Simulation summary

r²SCAN gives Co2HfSi in Fm-3m a density of states at the Fermi level of 0.17 per eV per atom. r²SCAN gives CrMnRh$_2$ in P4/mmm, No. 123 a real part ε$_1$ of the complex permittivity for 633 nm light of 2.5 and an optical dielectric constant (imaginary part, 633 nm) of 28.